Computed values

Be on B's site next to C on N's site in h-BN (P63/mmc) (at the measured lattice, charge +1, spin 1/2, about Cs symmetry, nucleus: B with 2 N at 1.43 to 1.44 Å and 1 C at 1.53 Å, 2.94 Å from the atom with the most spin, mean of 2 alike) was studied in HSE06, where its ¹¹B quadrupolar coupling constant C_Q equals 4.01 MHz, its quadrupole asymmetry parameter equals 0.10, its Voronoi atomic spin population ρ equals -0.001 electrons, its site-projected net spin of s character (PAW sphere) equals 0.002 electrons and its p-orbital spin population in the atom's PAW sphere equals 0.008 electrons.
C on O's site next to Ta on Hf's site in monoclinic HfO2 (P21/c) (charge +2, spin 1/2, on the O site with 3 Hf at a mean 2.08 Å, about C1 symmetry, nucleus: O with 1 Ta at 2.01 Å and 2 Hf at 2.11 to 2.20 Å, 2.6 Å from the atom with the most spin) was studied in r2SCAN on HSE06 geometries (remark: in a test radical the isotropic part was over 25% off the all-electron value), where its ¹⁷O A_iso equals -17.2 MHz and its ¹⁷O anisotropic HFCC A_aniso (A∥ = A_iso + 2A_aniso) equals -9.05 MHz.
Within LAK on r2SCAN geometries, the P63mc phase of ZnO incorporating 1.2×10²¹ Tl atoms per cm³ in place of 2.78% of its Zn atoms (periodic neutral impurities, r2SCAN lattice of the undoped host, spin-orbit coupling neglected) (remark: not checked against measurements; its carriers are neither clearly free nor bound) is found to have a magnetic moment per dopant atom of 0.84 μB, a local magnetic moment of Tl of 0.21 μB and a magnetic moment on the atoms neighboring Tl of 0.39 μB.
The band of the Si-H stretch of SiH bonded to three Si (4 modes per cell) at the reacting site after the step Si-H* + Ru(EtCp)(dmpd) → Si-Ru(EtCp)* + Hdmpd (dmpd = 2,4-dimethylpentadienyl) on H-terminated Si(100)-(2×1) (one H per dimer atom) (in-plane cell area of 1.2 nm²) was studied in rev-vdW-DF2 (remark: not checked against measurements; the product may have lower forms), where its integrated IR absorption intensity per cell, polarised along the surface normal equals 39 km/mol.